DFT results

| crystal | symmetry | system | method | remark | EA [eV] |
|---|---|---|---|---|---|
| Cd3Se2Te(11-20) slab | P3m1, #156 | 9.0 Å film | LDA | - | 4.49 |
| ScIn2N3(100) slab | Cmc21, #36 | 10.7 Å film | LDA | - | 4.62 |
| ScSbTe3 | - | nanosheet | PBE | doubtful | 3.54 |
| Al2SeS | R3m | sheet, 3 layers | r²SCAN+D3(BJ) | doubtful | 4.09 |